Computed values

Q: What does RPBE//rev-vdW-DF2 give for the reaction MoO2I2* → MoO2I* + I* on Mo(111) (remark: it probably has a faster way to split)?
A: The energy of the transition state relative to the gas-phase reactant is -4.77 eV.

Task: estimate the r2SCAN+rVV10//rev-vdW-DF2 result for the dissociation of adsorbed HCHO into adsorbed CH<sub>2</sub> and O on the Ru(0001) surface precovered with 1.9 MeCp ligands per nm² (1.59 nm² cell) (remark: the same calculation in rev-vdW-DF2 missed its lab check on clean surfaces' barriers; any barrier to entering the layer is left out).
Answer: energy of the transition state relative to the gas-phase reactant -0.75 eV

Task: estimate the RPBE//rev-vdW-DF2 result for the bond-breaking step (CH<sub>3</sub>)<sub>3</sub>CNH<sub>2</sub>* → CH<sub>3</sub>C(CH<sub>2</sub>)(CH<sub>3</sub>)NH<sub>2</sub>* + hydrogen adatom on iridium (111) with a preadsorbed CH<sub>2</sub>CHCH<sub>2</sub> density of 2.9 nm⁻² (1.03 nm² cell) (remark: any barrier to entering the layer is left out).
Answer: energy of the transition state relative to the gas-phase reactant 1.81 eV